Computed values

Q: What does HSE06 give for AgInBi (Immm)?
A: The density of states within about 0.2 eV of the Fermi level is 0.370 states/eV per atom.